- gaseous AlMe(hfac)⁻, singlet, anion of: (hexafluoroacetylacetonato)(methyl)aluminium: ωB97X-D3(BJ) (remark: a ground state's spin is unsure) energy of zero-point vibrations 2.748 eV
- gaseous HfH3Cl⁻, doublet, anion of: chlorotrihydridohafnium: ωB97X-D3(BJ) energy of zero-point vibrations 0.422 eV, lowest harmonic vibrational frequency 240 cm^-1, highest harmonic frequency ω_max 1562 cm^-1
- gaseous SiH(NHtBu)2, name: bis(tert-butylamido)hydridosilicon: ωB97X-D3(BJ) energy of zero-point vibrations 7.819 eV
- gaseous GeH(vinyl)⁻, doublet, anion of: hydrido(vinyl)germanium: ωB97X-D3(BJ) energy of zero-point vibrations 1.269 eV, lowest harmonic vibrational frequency 271 cm^-1, highest harmonic frequency ω_max 3169 cm^-1
- gaseous CH2FCN, name: fluoroacetonitrile: ωB97X-D3(BJ) energy of zero-point vibrations 1.061 eV, lowest harmonic vibrational frequency 230 cm^-1, highest harmonic frequency ω_max 3148 cm^-1
- gaseous Fe(CO)3(SMe2), name: tricarbonyl(dimethyl sulfide)iron: ωB97X-D3(BJ) (remark: a ground state's spin is unsure) energy of zero-point vibrations 2.774 eV
- gaseous PH(iPr), name: hydrido(isopropyl)phosphorus: ωB97X-D3(BJ) energy of zero-point vibrations 2.787 eV
- gaseous IrS⁺, quintet, cation of: iridium monosulfide: ωB97X-D3(BJ) energy of zero-point vibrations 0.032 eV, ωe 519 cm^-1
- gaseous SiMe2(OSiMe3), name: dimethyl(trimethylsiloxo)silicon: ωB97X-D3(BJ) energy of zero-point vibrations 5.184 eV
- gaseous LaMe2⁺, singlet, cation of: dimethyllanthanum: ωB97X-D3(BJ) energy of zero-point vibrations 1.818 eV
- gaseous OsBr, name: osmium monobromide: ωB97X-D3(BJ) energy of zero-point vibrations 0.018 eV, ωe 289 cm^-1
- gaseous SeMe(CF3)⁻, doublet, in loosely held pieces, anion of: methyl(trifluoromethyl)selenium: ωB97X-D3(BJ) energy of zero-point vibrations 1.203 eV
- gaseous CH2SiMe3⁻, singlet, anion of: trimethylsilylmethyl radical: ωB97X-D3(BJ) energy of zero-point vibrations 3.600 eV
- gaseous YBr2⁻, singlet, anion of: yttrium dibromide: ωB97X-D3(BJ) energy of zero-point vibrations 0.030 eV
- gaseous WF5(NEt2)⁻, doublet, anion of: (diethylamido)pentafluorotungsten: ωB97X-D3(BJ) energy of zero-point vibrations 4.093 eV
- gaseous SrMe2⁺, doublet, cation of: dimethylstrontium: ωB97X-D3(BJ) energy of zero-point vibrations 1.773 eV
- gaseous CHF3⁺, doublet, cation of: trifluoromethane: ωB97X-D3(BJ) energy of zero-point vibrations 0.493 eV, lowest harmonic vibrational frequency 518 cm^-1, highest harmonic frequency ω_max 1466 cm^-1
- gaseous GeHEt, name: ethylhydridogermanium: ωB97X-D3(BJ) energy of zero-point vibrations 1.923 eV
- gaseous RuH2⁻, quartet, anion of: ruthenium dihydride: ωB97X-D3(BJ) energy of zero-point vibrations 0.194 eV
- gaseous MoOF⁻, triplet, anion of: fluorooxomolybdenum: ωB97X-D3(BJ) energy of zero-point vibrations 0.106 eV
- gaseous NCl2Br⁻, doublet, much stretched, anion of: bromodichloroamine: ωB97X-D3(BJ) energy of zero-point vibrations 0.125 eV
- gaseous CCl2Br2⁻, doublet, anion of: dibromodichloromethane: ωB97X-D3(BJ) energy of zero-point vibrations 0.189 eV, lowest harmonic vibrational frequency 60 cm^-1, highest harmonic frequency ω_max 820 cm^-1
- gaseous Co(CO)(NO)(N2)⁺, doublet, cation of: carbonyl(dinitrogen)(nitrosyl)cobalt: ωB97X-D3(BJ) energy of zero-point vibrations 0.608 eV, lowest harmonic vibrational frequency 35 cm^-1, highest harmonic frequency ω_max 2498 cm^-1
- gaseous PHBr2, name: dibromophosphine: ωB97X-D3(BJ) energy of zero-point vibrations 0.319 eV